Calculated properties

Crystal, Case, Functional, Remark, "Vertical transition energy for radiative electron capture, initial charge state +1 [eV]", "E_opt (vertical), hole photoionization to the valence band from charge +1 [eV]"
hafnon (HfSiO4), "substitutional copper on the hafnium site (Cu_Hf), spin state with total moment 4 μB for defect charge +1 and 3 μB for defect charge 0", HISS, the same atoms are lower as another defect; the spin is unsure; a lower electronic state was found; such values missed their lab check, 5.60, 2.61